Task: estimate the HSE06 ΔSCF on r²SCAN+rVV10 geometries result for a surface Zr atom (bonded to 6 O, and to N of the adsorbate; 1.2 Å below the adsorbate-free surface's top heavy atom) beside reacted Ta(NtBu)(NEt2)3 (split into C12H29N3Ta (on O and Zr) and C4H10N (on Zr)) on clean (-111)-oriented monoclinic ZrO2 surface (coverage 0.56 × 10¹⁴ cm⁻²) (remark: its lab check passed, but had no case like this; other products may be lower; less sure for a transition metal in a compound).
Answer: Zr 3d5/2 chemical shift referenced to the substrate's own Zr 3d5/2 line -0.53 eV